DFT results

- single substitutional Cu impurity in the surface plane of Nb(110): rev-vdW-DF2 (remark: this method missed its lab check on pure metals) substitution energy E_sub (Cu on the Nb site, elemental solid reference states) 0.02 eV, energy of segregation from the corresponding site 4.6 Å deep to this site (negative if favorable) -0.36 eV
- one nickel atom incorporated on the tantalum sublattice of TaSi2 at 1.2 Å below the silicon-terminated (10-12) face: r²SCAN+rVV10 on rescaled rev-vdW-DF2 geometries (remark: the same calculation in rev-vdW-DF2 missed its lab check on pure metals) E_sub (Ni replacing Ta, vs. solid Ta and FM solid Ni) 1.07 eV, energy of segregation from the corresponding site 4.2 Å deep to this site (negative if favorable) -1.59 eV
- Ir(100) slab with a single F-for-Ir substitution at 3.8 Å depth: r²SCAN+rVV10 on rescaled rev-vdW-DF2 geometries (remark: the same calculation in rev-vdW-DF2 missed its lab check on pure metals; the real surface reconstructs, unlike this one) substitution energy of F for Ir (F referenced to gas-phase HF minus ½ H2, Ir to solid Ir) 4.39 eV
- B in place of one Si atom 3.5 Å below the Ni-terminated δ-Ni2Si(100) surface, axes b < a < c: BEEF-vdW on rescaled rev-vdW-DF2 geometries (remark: the same calculation in rev-vdW-DF2 missed its lab check on pure metals; the clean slab may be magnetic) reaction energy of B-for-Si substitution by BH3 gas, with 3/2 H2(g) and solid Si as by-products 0.36 eV